DFT results

Crystal & Space group & System & Theory & Remark & Result \\
\hline
4H-SiC(1-100)/SiO2 interface structure & - & O atom (bonded to 1 C at 1.26 Å and 1 Si at 1.74 Å with an angle of 134°; bonded to the added C; 1.2 Å into the amorphous SiO2 from the interface) at interstitial C (charge 0; 1.1 Å into the amorphous SiO2 from the interface) in a stack & HSE06 & one small model of the interface & IAO-derived net atomic charge q(O) in the ground state -0.46 e \\
CH2 on PF3/Mo(110) at a precoverage of 3.6 PF3/nm² & - & supercell area of 1.12 nm² & RPBE//rev-vdW-DF2 & the same calculation in rev-vdW-DF2 missed its lab check on clean surfaces & formation energy with CH4(g) and H2(g) as reference states 0.52 eV; ΔE_ads relative to the clean surface (positive = weaker adsorption) -0.19 eV \\
rutile SnO2 & - & (Al_{Sn} + F_{O}) complex, charge +1, spin 1/2, about Cs symmetry, nucleus: Sn with 6 O at 2.03 to 2.24 Å, 2.24 Å from the atom with the most spin & PBEsol on HSE06 geometries & the isotropic part lacks core polarization & isotropic ¹¹⁹Sn hyperfine coupling constant A_iso 133 MHz; ¹¹⁹Sn dipolar hyperfine coupling T (A∥ = a_iso + 2T) 4.09 MHz \\
Hf0.25Zr0.75O2 (Pca2₁) doped with Si at 6.25% of the cation sublattice & - & stress-free cell, one SQS of composition Zr23Hf7Si2O64, uniform +P to -P reversal, polar ↔ spacer layers & r²SCAN+rVV10 & a more distorted form of the stress-free polar phase is lower & mean anion displacement relative to the cations 0.426 angstrom; mean effective charge of an anion over its switching displacement -1.94 e \\
zinc-blende SiGe & F-43m & Cu on Si's site, an ordered alloy, net spin 1 μB at charge 0 and 0 μB at charge -1 & HSE06 & the spin is unsure & charge-state transition level (0/-) referenced to the VBM 0.29 eV; charge-state transition level (0/-) under the CBM 0.80 eV \\
the aqueous equilibrium [Fe(C2H8N2)2(H2O)2]³⁺ + C2H8N2 ⇌ [Fe(C2H8N2)3]³⁺ + 2 H2O & - & ligand, in any protonation state: ethylenediamine & ωB97M-V/C-PCM//B3LYP-D4 with no outer waters & the same calculation in ωB97M-V/SMD missed its lab check & common logarithm of the equilibrium binding constant at 25 °C 22.1 \\
the reaction O2* → 2 O* on Rh(211) precovered with 1.7 acac per nm² & - & 1.78 nm² cell, acac: acetylacetonate & r²SCAN+rVV10//rev-vdW-DF2 & the same calculation in rev-vdW-DF2 missed its lab check on clean surfaces' barriers; an adsorbed state may be short-lived; the slab's lower magnetic state isn't used & reaction barrier measured from the adsorbed reactant 0.28 eV \\
added Pd atom in a-Ni55W45 & - & initially placed in the largest voids and relaxed, averaged over sites & PBEsol on r²SCAN geometries & not checked against measurements; a learned potential made the glass; other atoms move most in some hops & saddle-point energy of the lowest-barrier hop relative to bulk Pd 2.33 eV \\
α-Al2O3 & - & (F_{O} + Mg_{Al}) complex, charge +1, spin 1/2, about C1 symmetry, nucleus: Al with 6 O at 1.83 to 1.98 Å, 1.88 Å from the atom with the most spin & PBEsol on HSE06 geometries & HSE06, which gave the structure, may spread the hole too far & ²⁷Al CQ -2.24 MHz; Voronoi spin population of the atom -0.004 electrons \\
amorphous In-Ga-Zn oxide (In:Ga:Zn = 3:1:1) & - & O atom (bonded to 4 In; 3.97 Å from the defect) at an O vacancy (charge +2; the missing O was bonded to 4 In; nearest metals In at 2.2 Å, In at 2.4 Å, In at 2.5 Å, In at 2.8 Å and Zn at 3.3 Å) & r²SCAN & not checked against measurements; a learned potential made the glass; includes a lasting rearrangement of the glass; without the cell's charged background, about 0.2 eV higher per unit of positive charge; with the core hole its sign may differ & O 1s binding energy shift without final-state effects, relative to the O average in the defect-free film 0.30 eV; change in the atom's initial-state O 1s binding energy on introducing the defect 0.17 eV \\
bare GaSb(110) surface & - & reaction Te (adatom) + Sb (top layer) → Te (top layer) + Sb (adatom) (an adatom's exchange into the top layer), 1.58 nm² supercell & RPBE//r²SCAN+rVV10 & not checked against measurements & reaction energy, E(products) − E(reactants) -0.37 eV \\
aqueous [Ba(C6H5O2)(H2O)8]⁺ & - & capped square antiprismatic, singlet, ligand bound by 1 phenolic O, protonated at phenolic O; ligand, in any protonation state: catecholate & ωB97M-V/SMD//B3LYP-D4 with no outer waters & - & Ba–ligand phenolic O Wiberg bond index 0.06; minimum Ba–water Wiberg bond order 0.03; WBI_max(Ba–OH₂) 0.04 \\
reaction Sc(Me-amd)Cp2* → Sc(Me-amd)(Cp)* + (Cp)* on Al/Sc-terminated Al3Sc(111) precovered with 2.5 CH3CH(CH2)CH3 per nm² & - & 2.03 nm² cell, Me-amd: N,N'-dimethylacetamidinate & r²SCAN+rVV10//rev-vdW-DF2 & the same calculation in rev-vdW-DF2 missed its lab check on clean surfaces' barriers; the barrier may be far too high, as the path may not begin at the reactant's lowest pose; the barrier may be far too high, as the top wasn't joined to the reactant; no saddle, as the path falls straight to the products & proposed-path barrier height above the adsorbed initial state 1.41 eV \\
clean Cu(110) & - & ordered monolayer of the carboxylic acid C7H6O2 (R-COOH → RCOO* + ½ H2, R = phenyl), packing density 4.46 molecules/nm², 2 per supercell & BEEF-vdW on rev-vdW-DF2 geometries & this kind of calculation missed its lab check; such changes were mostly too negative; a thicker slab binds a little more weakly & coating-induced work function change -0.35 eV \\
supported In6 cluster on low-cristobalite SiO2(101) covered with OSiMe3 at 2.4 groups/nm² and OH at 2.4 groups/nm² & - & most stable flat-lying geometry & r²SCAN+rVV10 & - & minimum In–In distance within the cluster 2.80 angstrom; d_min(H_surf) 3.14 angstrom; net atomic charge summed over the cluster, Bader method 0.13 e; ms of the cluster (Hirshfeld, net) 0.0 Bohr magnetons; adhesion energy relative to the free cluster frozen in its supported geometry (positive = bound) 0.55 eV \\
amorphous gallium-zinc oxide (5:1 Ga:Zn) & - & O atom (bonded to 3 Ga; 2.99 Å from the defect) at an O vacancy (charge 0; the missing O was bonded to 3 Ga; nearest metals Ga at 1.5 Å, Ga at 1.5 Å, Ga at 2.0 Å, Ga at 3.2 Å and Zn at 3.3 Å) & r²SCAN & not checked against measurements; a learned potential made the glass; with the core hole its sign may differ & O 1s binding energy shift without final-state effects, relative to the O average in the defect-free film -0.43 eV; change in the atom's initial-state O 1s binding energy on introducing the defect -0.70 eV \\
interstitial H near the interfaces of the ZrO2/SiO2 stack on Si(001) & - & located 1.6 Å into the amorphous ZrO2 film from interface 3, the second SiO2/ZrO2 interface, attached to 1 O at charge +1 and to 2 Zr at charge -1 & HISS & one site in one model; its depth differs with its charge; the same calculation in HSE06 missed its lab check & thermodynamic transition level ε(+1/-1) relative to the Si valence band maximum 0.88 eV \\
otherwise hydrogen-covered silicon (110) face & - & gain peak (mostly the Ge-H stretch of GeH bonded to Ge and two Si) in the infrared difference spectrum (after less before, reacting groups only, field normal to the surface, 20 cm-1 line width) of the step BH3(g) → BH2* + H* (at two bonded surface atoms (bare Ge and bare Ge)), 1.3 nm² surface cell & r²SCAN+rVV10 & the product may have lower forms & harmonic vibrational wavenumber ν̃ 2062 cm-1 \\
2H-MoS2 & P63/mmc & O on S's site next to Ta on Mo's site, 2H polytype, at the measured lattice, charge -1, atom: O with 1 Ta at 2.06 Å and 2 Mo at 2.08 Å, part of the defect & r²SCAN & - & O Bader charge q (ground state) -1.09 e \\
Nb_Co defect 0.9 Å beneath the Co/Si-terminated (100) surface of CoSi & - & - & BEEF-vdW on rescaled rev-vdW-DF2 geometries & the same calculation in rev-vdW-DF2 missed its lab check on pure metals; the clean slab may be magnetic & incorporation energy of Nb in place of Co with respect to crystalline Nb and ferromagnetic crystalline Co 0.85 eV \\
Al3Pt2 & P-3m1, trigonal & freestanding 0.58-nm-diameter nanowire oriented along the [2-1-10] direction, 7-atom Al4Pt3 repeat unit & r²SCAN & magnetic here, unlike the bulk, perhaps spuriously; functionals differ widely on its moments; another spin state competes & maximum atomic magnetic moment 0.20 Bohr magnetons; minimum atomic magnetic moment m_min (negative when opposite to the largest moment) 0.00 Bohr magnetons; summed site magnetic moments Σm_i per 7-atom cell 0.40 Bohr magnetons \\
reactant complex of the gas-phase ligand exchange Sc(MeCp)3 + AlCl3 → Sc(MeCp)2Cl + Al(MeCp)Cl2 & - & spin multiplicity 1 & r²SCAN-D4//ωB97X-D3(BJ) & not checked against measurements & H − H(separated reactants) at 298 K -126.4 kJ mol⁻¹ \\
Si vacancy containing 2 extra H near the interface of an amorphous SiO2 film on amorphous InGaZnO4 & - & at a depth of 1.8 Å in amorphous SiO2 from interface 1 & HSE06 & one site in one model; includes a wider rearrangement of the stack; an unsure charge correction; not checked against measurements & Eb relative to 2 free H atoms (positive if bound), at fixed charge q = -2 9.12 eV; Eb relative to 2 free H atoms (positive if bound), EF at the CBM of a-InGaZnO4 8.62 eV \\
Hf2Si2O5N2 (amorphous) & - & reaction Si-O + HBr → Si-Br + H-O of one molecule with one Si-O bond, Si–O scission at a site chosen as representative, 1.59 Å bond, target Si bound to 4 O, leaving-group O shared by 1 Si and 1 Hf with a bridging angle of 129° & PBE0-D3(BJ) on r²SCAN+rVV10 geometries & a learned potential made the glass & computed HOMO–LUMO gap at Γ of the initial molecule-free cell 5.32 eV \\
IrAl3 & P63/mmc, hexagonal & suspended (0001)-oriented film, 1.93 nm in thickness,, 15 atomic planes, both surfaces ending in Al 1.32 Å above the adjacent Al/Ir plane as cut, [11-20] transport direction, at 300 K & RPBE on rescaled r²SCAN geometries & not checked against measurements & ballistic-limit G/W 8.56 G₀/nm; ballistic conductance per unit cross-sectional area 0.339 ×10¹⁵ S/m²; per-area ballistic conductance ratio (G/A)/(G/A)_bulk 1.31; conductivity relative to bulk at the same constant relaxation time 1.39; ratio of majority-spin to total ballistic conductance 61 % \\
gas-phase oxidative addition of H2S to Rh(CH2CHCH2)(CO) to form RhH(CH2CHCH2)(SH)(CO) & - & - & PW6B95-D3(BJ)//ωB97X-D3(BJ) & the same calculation in ωB97M-V missed its lab check on activation energies; part of the path wasn't followed, so the barrier may be higher & enthalpy barrier at 298 K for the singlet channel relative to the free reactants -78.2 kJ mol⁻¹ \\
scission by HF(aq) with H3PO4(aq) of the Si–N bond in the Si(OH)F2-NHSiH3 cluster model of SiN_x & - & explicit solvation by 3 extra waters, 1 molar etchant in preassociated form, associative channel & LC-ωPBE-D3(BJ)/SMD//B3LYP-D4 & this method missed its lab check & reactant-complex free energy at 25 °C, referenced to the free reactants 23.1 kJ mol⁻¹; first transition-state free energy referenced to the reactants at infinite separation (silicon–fluorine bond formation, 25 °C) 38.2 kJ mol⁻¹; Gibbs free energy of the first intermediate (adduct) relative to the separated reactants at 25 °C 1.0 kJ mol⁻¹; ΔG(separated reactants → TS2) at 25 °C (H transfer) 9.8 kJ mol⁻¹; G_rel of intermediate 2 (adduct, 25 °C, reference: reactants at infinite separation) -21.9 kJ mol⁻¹; relative free energy of the product complex (PC) at 25 °C, with the sum of the isolated reactants set to zero -48.1 kJ mol⁻¹ \\
amorphous indium-zinc oxide (2:1 In:Zn) & - & O atom (bonded to 2 In and 2 Zn; 3.97 Å from the defect) at interstitial H (charge -1; as H on metal; nearest metals Zn at 2.0 Å, In at 2.0 Å, Zn at 2.0 Å, Zn at 2.3 Å and Zn at 3.1 Å) & r²SCAN & not checked against measurements; a learned potential made the glass; it may ionize in a larger cell; usually not the lowest form at this charge; without the cell's charged background, about 0.2 eV higher per unit of positive charge; with the core hole its sign may differ & O 1s binding energy shift without final-state effects, relative to the O average in the defect-free film -0.12 eV; change in the atom's initial-state O 1s binding energy on introducing the defect -0.06 eV \\
4H-SiC & - & (Ge_{Si} + V_{C}) complex, 4H polytype, charge -2, on the C site with 4 Si at 1.89 Å and the Si site with 4 C at 1.89 to 1.90 Å, atom: Si with 3 C at 2.05 to 2.14 Å, 2 Si at 2.47 Å and 1 Ge at 2.55 Å, 1.3 Å from the defect & r²SCAN ΔSCF & such values missed their lab check; the frozen core may make Si's shifts 10 to 20% too large & Si 2p core-level shift relative to the same site in the perfect crystal -1.31 eV; Si 2p core-level binding energy shift relative to the average over Si sites in the perfect crystal -1.29 eV; Si 2p initial-state CLS vs. the equivalent site in defect-free bulk -0.77 eV; ΔEB(Si 2p) due to final-state effects (vs. the same site in the pristine host) -0.54 eV \\
(-111)-oriented monoclinic HfO2 after surface hydroxylation (2.3 × 10¹⁴ terminal and 2.3 × 10¹⁴ bridging OH groups/cm²) & - & C atom (bonded to 2 H, and to O and Hf of the surface) of intact adsorbed CH2, coverage = 0.76/nm2 & r²SCAN on r²SCAN+rVV10 geometries & at best metastable, as a reacted form is lower; a bond of the surface opens & ground-state q_Bader(C) -0.02 e; Bader charge on C in the core-hole state, including the charge of the hole -0.68 e; core-hole-induced increase in the adsorbate's Bader electron count (overestimates CT) 0.76 \\
clean surface of InGaZnO4 in the amorphous phase & - & surface Zn atom (bonded to 3 O, and to N of the adsorbate; 1.0 Å below the adsorbate-free surface's top heavy atom) beside the adsorbed product of the step Hf(NMe2)3* → Hf(NMe2)2* + NMe2* (earlier: Hf(NMe2)4 dissociates at its bond to NMe2), coverage = 0.86/nm2 & r²SCAN ΔSCF on r²SCAN+rVV10 geometries & its lab check passed, but had no case like this; one small patch, and a learned potential made the glass; its calibration, in a metal, may not carry over; the product may have lower forms & Zn 2p3/2 binding energy (referenced to the vacuum level of the adsorbate-free surface, calibrated to one measured line) 1027.49 eV \\
a-InGaZnO (In:Ga:Zn = 1:4:1) & - & O atom (bonded to 1 In, 1 Ga and 1 Zn; 3.89 Å from the defect) at an O vacancy holding one H (charge -1; as H on metal; the missing O was bonded to 1 In, 1 Ga and 2 Zn; nearest metals Zn at 1.9 Å, Zn at 2.0 Å, Ga at 2.2 Å, In at 2.2 Å and Ga at 3.4 Å) & HSE06 on r²SCAN geometries & such values missed their lab check; a learned potential made the glass; metals trap two of the electrons, and in HSE06 such forms are almost never as stable as charge +1; includes a lasting rearrangement of the glass & ¹⁷O quadrupolar coupling constant C_Q 5.84 MHz \\